| Formula | Case | Theory | Remark | Onset of the O K-edge absorption (where the cross-section reaches 0.25 Mb) [eV] | Centroid of the O K-edge absorption (over 528 to 548 eV) [eV] | Peak energy of the O K-edge absorption (1st of 3 peaks) [eV] | Peak energy of the O K-edge absorption (2nd of 3 peaks) [eV] | Peak energy of the O K-edge absorption (3rd of 3 peaks) [eV] |
|---|---|---|---|---|---|---|---|---|
| non-crystalline InGaZnO<sub>4</sub> formed by cooling at 3 kelvin per picosecond | O atom (neighbours Ga at 1.94 Å (which has 5 O), Zn at 2.01 Å (4 O), In at 2.06 Å (4 O); 2.79 Å from the defect) at an O vacancy (charge 0; the missing O was bonded to 1 Ga and 2 Zn; nearest metals Ga at 1.4 Å, Zn at 1.8 Å, Zn at 1.9 Å, Ga at 2.9 Å and Ga at 3.0 Å), spectrum broadened by 1 eV, photon energies calibrated using the experimental ZnO peak | r2SCAN with a full core hole | such values missed their lab check; a learned potential made the glass | 531.11 | 538.63 | 534.6 | 539.1 | 547.4 |